the gas-phase reaction Zr(N(CH3)2)3Cp → Zr(CH3NCH2)(N(CH3)2)Cp + HN(CH3)2 was studied in optB88-vdW//PBE0-D3(BJ) (remark: the same calculation in ωB97M-V missed its lab check on main-group barriers; the saddle lies below the separated products), where its single-step activation enthalpy at 298 K equals 117.3 kJ mol⁻¹. Within CCSD(T)//PBE0-D3(BJ), the gas-phase reaction SiH3(NSi2H6) + HF → SiH3F + disilazane (NSi2H6: disilylamido) (remark: not checked against measurements; the barrier from the reactants' complex may be much higher) is found to have a ΔH^‡ at 298 K for one step, referenced to isolated reactants of 67.5 kJ mol⁻¹. the gas-phase reaction HCl + Si(NH2)3 → H + SiCl(NH2)3 (second reactant: a molecular model of a K centre, which is a threefold Si with an unpaired electron; surface modeled: silicon nitride) was studied in ωB97M-V//ωB97X-D3(BJ) (remark: not checked against measurements), where its activation enthalpy at 298 K relative to the separated reactants on the doublet surface equals 31.2 kJ mol⁻¹. the gas-phase reaction BiH2(NiPr2) → BiH2(NHiPr) + propene was studied in CCSD(T)//PBE0-D3(BJ) (remark: not checked against measurements), where its single-step enthalpy barrier at 298 K equals 248.6 kJ mol⁻¹. the gas-phase reaction WO(OiPr)4 → WO(OH)(OiPr)3 + propene was studied in PBE0-D3(BJ) (remark: not checked against measurements), where its single-step enthalpy barrier at 298 K equals 218.3 kJ mol⁻¹ and its single-step entropy of the transition state relative to the reactants at 298 K and 1 bar equals 3 J/(mol K). Within ωB97M-V//PBE0-D3(BJ), the gas-phase reaction MoO2F2 + SiH4 → MoO2HF + SiH3F (remark: not checked against measurements) is found to have a ΔH^‡ at 298 K for one step, referenced to isolated reactants of 67.1 kJ mol⁻¹, a ΔG‡ (298 K, 1 bar), one step, relative to separated reactants of 108 kJ mol⁻¹, a ΔG‡ (500 K, 1 bar), one step, relative to separated reactants of 137 kJ mol⁻¹ and a ΔG‡ (700 K, 1 bar), one step, relative to separated reactants of 167 kJ mol⁻¹. the reaction of Ir(CH2CHCH2)(CO)3 with N2H4 to form Ir(NH2NH)(CO)3 and CH3CHCH2 in the gas phase was studied in r2SCAN-D4//ωB97X-D3(BJ) (remark: the same calculation in ωB97M-V missed its lab check on activation energies), where its enthalpic barrier at 298 K from infinitely separated reactants along the singlet reaction path equals 30.5 kJ mol⁻¹. the gas-phase ligand exchange MoOCl4 + SiH2Cl2 → MoH(O)Cl3 + SiHCl3 was studied in PBE0-D3(BJ)//ωB97X-D3(BJ) (remark: not checked against measurements), where its enthalpic barrier at 298 K from infinitely separated reactants along the singlet reaction path equals 60.2 kJ mol⁻¹. Within PBE0-D3(BJ)//ωB97X-D3(BJ), the gas-phase protolysis Pt(acac)2 + HCl → Pt(acac)Cl + Hacac (Hacac: acetylacetone (enol), acac: acetylacetonate) (remark: the same calculation in ωB97M-V missed its lab check on activation energies; the saddle lies below the separated products) is found to have an enthalpic barrier at 298 K from infinitely separated reactants along the singlet reaction path of 101.1 kJ mol⁻¹. Within r2SCAN-D4//ωB97X-D3(BJ), the gas-phase ligand exchange via proton transfer WCl6 + HN(CH3)2 → W(N(CH3)2)Cl5 + HCl (remark: the same calculation in ωB97M-V missed its lab check on activation energies) is found to have an enthalpic barrier at 298 K from infinitely separated reactants along the singlet reaction path of 65.8 kJ mol⁻¹. the gas-phase reaction BMe2(nBu) → BHMe2 + C4H8 (C4H8: 1-butene) was studied in ωB97M-V//PBE0-D3(BJ) (remark: this method missed its lab check), where its single-step enthalpy barrier at 298 K equals 132.6 kJ mol⁻¹, its one-step Gibbs energy of the transition state relative to the reactants at 298 K and 1 bar equals 140 kJ mol⁻¹, its one-step Gibbs energy of the transition state relative to the reactants at 500 K and 1 bar equals 143 kJ mol⁻¹ and its one-step Gibbs energy of the transition state relative to the reactants at 700 K and 1 bar equals 146 kJ mol⁻¹. the gas-phase protolysis IrCp(CO)2 + HCOOH → Ir(HCOO)(CO)2 + CpH was studied in PBE0-D3(BJ)//ωB97X-D3(BJ) (remark: the same calculation in ωB97M-V missed its lab check on activation energies; part of the path wasn't followed, so the barrier may be higher), where its enthalpic barrier at 298 K from infinitely separated reactants along the singlet reaction path equals 81.8 kJ mol⁻¹. the gas-phase reaction InMe2(O2CH) → InHMe2 + CO2 was studied in ωB97M-V//PBE0-D3(BJ) (remark: not checked against measurements), where its single-step enthalpy barrier at 298 K equals 151.1 kJ mol⁻¹, its one-step Gibbs energy of the transition state relative to the reactants at 298 K and 1 bar equals 150 kJ mol⁻¹, its one-step Gibbs energy of the transition state relative to the reactants at 500 K and 1 bar equals 149 kJ mol⁻¹ and its one-step Gibbs energy of the transition state relative to the reactants at 700 K and 1 bar equals 149 kJ mol⁻¹. Within r2SCAN-D4//ωB97X-D3(BJ), the gas-phase abstraction AlH(CH3)2 + OH → AlH(CH2)(CH3) + H2O (remark: the same calculation in ωB97M-V missed its lab check on activation energies; the saddle lies below the separated products) is found to have an activation enthalpy at 298 K relative to the separated reactants on the doublet surface of -130.5 kJ mol⁻¹. Within r2SCAN-D4//PBE0-D3(BJ), the gas-phase reaction SiHMe(OEt)2 + HF → SiHMeF(OEt) + EtOH (remark: not checked against measurements; the barrier from the reactants' complex may be much higher) is found to have a ΔH^‡ at 298 K for one step, referenced to isolated reactants of 35.9 kJ mol⁻¹. Within PBE0-D3(BJ)//ωB97X-D3(BJ), the gas-phase reaction CoCp(CO) + Si(OH)(OSiH3)3 → CoH(OSi(OSiH3)3)Cp(CO) (second reactant: a molecular model of a lone silanol; surface modeled: silica) (remark: not checked against measurements) is found to have an enthalpic barrier at 298 K from infinitely separated reactants along the singlet reaction path of 85.6 kJ mol⁻¹.